{"compound": "TlMgO6I", "space_group": "P312, trigonal", "method": "MACE-MPA-0 (machine-learned potential)", "bulk modulus [GPa]": 106}
{"compound": "CoW2Ti", "space_group": "Imm2, orthorhombic", "method": "PBEsol", "bulk modulus [GPa]": 229}
{"compound": "CrP4", "space_group": "Immm", "method": "HSE06", "remark": "doubtful: it relaxed to a cell whose proportions differ from the given one's by over 8%", "formation energy [eV/atom]": 0.10}
{"compound": "hafnium oxide", "space_group": "P4_2/nmc, tetragonal", "system": "+1% [110] uniaxial strain", "method": "r2SCAN", "energy relative to the unstrained cell [meV/atom]": 1.575, "uniaxial stress, positive in tension [GPa]": 4.556}
{"compound": "ordered ScTe0.5S0.5", "space_group": "P6_3/mmc, hexagonal", "system": "biaxial ε∥ = -3.6%, (0001) plane", "method": "PBEsol", "volume [Å³/atom]": 19.4}
{"compound": "Ti2Hf2SSe7", "space_group": "P3m1, trigonal", "system": "biaxial ε∥ = +2%, (0001) plane", "method": "r²SCAN+D3(BJ)", "energy relative to the unstrained cell [meV/atom]": 8.011, "mean in-plane stress, positive in tension [GPa]": 2.728}
{"compound": "BeKP", "space_group": "P6_3/mmc, hexagonal", "method": "PET-OMAD-S (machine-learned potential)", "volume [Å³/atom]": 20.3}
{"compound": "LiSe3S5", "space_group": "P1", "method": "LDA", "calculated band gap [eV]": 0.00}